Calculated properties

1. ZrCr2Na3S6 (space group No. 12): r2SCAN states at the Fermi level 0.38 per eV per atom
2. AlGa2PdSc4 (space group No. 166): r2SCAN states at the Fermi level 0.51 per eV per atom
3. Ir5ScY4 (space group No. 123): r2SCAN states at the Fermi level 0.29 per eV per atom
4. Ga3Pt4Ba2Si (space group No. 115): r2SCAN states at the Fermi level 0.54 per eV per atom
5. TiScBa2S6 (space group No. 166): r2SCAN states at the Fermi level 0.52 per eV per atom
6. Au2La5Sb (space group No. 140): r2SCAN states at the Fermi level 0.93 per eV per atom
7. PtCoFe6 (space group No. 166): r2SCAN states at the Fermi level 0.39 per eV per atom
8. NiCo2MgC (space group No. 123): r2SCAN states at the Fermi level 0.17 per eV per atom
9. Mg2AgZn6 (space group C2/m): r2SCAN states at the Fermi level 0.22 per eV per atom
10. GaTaMn2 (space group No. 225): r2SCAN states at the Fermi level 0.68 per eV per atom
11. Ag3CuBa2Sb4 (space group No. 115): r²SCAN+rVV10 states at the Fermi level 0.32 per eV per atom
12. PdLa2P2 (space group No. 194): r2SCAN states at the Fermi level 0.22 per eV per atom
13. Hf2Co3Sn2 (space group R3m): r2SCAN states at the Fermi level 0.55 per eV per atom
14. BiTeSe4 (space group No. 10): r²SCAN+rVV10 states at the Fermi level 0.50 per eV per atom
15. HfPdAl (space group P-62c): r2SCAN states at the Fermi level 0.41 per eV per atom
16. PtNiCoV (space group No. 47): r2SCAN states at the Fermi level 0.72 per eV per atom